DFT results

Q: What does HSE06 give for Mg3Zn3Se5Te (#156)?
A: The formation enthalpy is -1.1 eV per atom.

Task: estimate the PBEsol+SOC result for CaCo2O6 (#162).
Answer: magnetic moment per atom 0.4 μB per atom